First-principles data

With GGA-PBE, we obtain for PdAuSn8 in C222 a DOS within ~0.2 eV of E<sub>F</sub> of 0.418 states/eV per atom. With r²SCAN, we obtain for a 2D sheet of MoSeTe in Pmn2<sub>1</sub> (1 monolayer) a DOS within ~0.2 eV of E<sub>F</sub> of 0.175 states/eV per atom. With GGA-PBEsol, we obtain for the (100) surface of WMo5 in C2/m (3.8 Å film) a DOS within ~0.2 eV of E<sub>F</sub> of 1.236 states/eV per atom. With GGA-PBEsol, we obtain for RuRhGa2 in Fm-3m a DOS within ~0.2 eV of E<sub>F</sub> of 0.282 states/eV per atom and an average Fermi velocity of 7.732 10⁵ m/s. Calculations on a 2D sheet of ordered ZrS<sub>0.5</sub>SeTe<sub>0.5</sub> in Pm (1 monolayer) with vdW-DF-C09 (remark: doubtful) yield a DOS within ~0.2 eV of E<sub>F</sub> of 0.121 states/eV per atom. Calculations on a (001) slab of B27-titanium monoboride (4.5 Å thin film) with rev-vdW-DF2 yield a DOS within ~0.2 eV of E<sub>F</sub> of 0.979 states/eV per atom. Calculations on a (11-20) slab of L1₁-ordered PtCu (8.2 Å thin film) with DFT-LDA yield a DOS within ~0.2 eV of E<sub>F</sub> of 0.839 states/eV per atom. Calculations on a (10-10) slab of LaNiZn in P-62m (18.9 Å thin film) with DFT-LDA yield a DOS within ~0.2 eV of E<sub>F</sub> of 0.774 states/eV per atom. With GGA-PBE, we obtain for a (010) slab of ordered Zr<sub>0.5</sub>Ti<sub>0.5</sub>Si in P2<sub>1</sub>/m (7.4 Å thin film) a DOS within ~0.2 eV of E<sub>F</sub> of 0.590 states/eV per atom. Calculations on the (001) surface of tetragonal WSi2 in I4/mmm (11.7 Å film) with GGA-PBE yield a DOS within ~0.2 eV of E<sub>F</sub> of 0.516 states/eV per atom. With GGA-PBE, we obtain for YGa2 in P6/mmm a DOS within ~0.2 eV of E<sub>F</sub> of 0.418 states/eV per atom and an average Fermi velocity of 6.359 10⁵ m/s. With GGA-PBE, we obtain for BaNiS<sub>2</sub> in P4/nmm a DOS within ~0.2 eV of E<sub>F</sub> of 0.500 states/eV per atom. Calculations on a (100) slab of TiNbO<sub>4</sub> in Cmmm (6.6 Å thin film) with GGA-PBEsol yield a DOS within ~0.2 eV of E<sub>F</sub> of 0.454 states/eV per atom. With GGA-PBE, we obtain for a (010) slab of CoPtSi<sub>2</sub> in Pmc2<sub>1</sub> (17.7 Å thin film) a DOS within ~0.2 eV of E<sub>F</sub> of 0.296 states/eV per atom. With PBE+D3(BJ), we obtain for a 2D sheet of β-molybdenum(IV) telluride (2 layers thick) (remark: doubtful) a DOS within ~0.2 eV of E<sub>F</sub> of 0.304 states/eV per atom. Calculations on Zr<sub>2</sub>AlN in P6<sub>3</sub>/mmc with GGA-PBE yield a DOS within ~0.2 eV of E<sub>F</sub> of 0.380 states/eV per atom. With GGA-PBEsol, we obtain for WMo2C3 in P-6m2 a DOS within ~0.2 eV of E<sub>F</sub> of 0.190 states/eV per atom. With GGA-PBEsol, we obtain for PtNiCuAl<sub>2</sub> in P3m1 a DOS within ~0.2 eV of E<sub>F</sub> of 0.441 states/eV per atom. With WC, we obtain for a (10-10) slab of NbMo<sub>2</sub> in P-3m1 (3.9 Å thin film) a DOS within ~0.2 eV of E<sub>F</sub> of 1.224 states/eV per atom. With GGA-PBE, we obtain for a (100) film of TaAl3 (about 8 Å thick, with Ga for the outermost Al) a DOS within ~0.2 eV of E<sub>F</sub> of 0.579 states/eV per atom. Calculations on HfZrCN in R3m with r²SCAN yield a DOS within ~0.2 eV of E<sub>F</sub> of 0.232 states/eV per atom and an average Fermi velocity of 8.811 10⁵ m/s. With GGA-PBEsol, we obtain for a (11-20) slab of NbMoN<sub>2</sub> in P-6m2 (4.3 Å thin film) a DOS within ~0.2 eV of E<sub>F</sub> of 0.605 states/eV per atom. Calculations on a (10-10) film of Pd (about 9 Å thick, with Ni for the outermost Pd) with DFT-LDA yield a DOS within ~0.2 eV of E<sub>F</sub> of 1.940 states/eV per atom, a degree of spin polarisation around E<sub>F</sub> of -57.32 % and a largest local magnetic moment (spin contribution) of 0.784 μ_B. With GGA-PBEsol, we obtain for a (111) film of Ag3In (about 10 Å thick) a DOS within ~0.2 eV of E<sub>F</sub> of 0.417 states/eV per atom.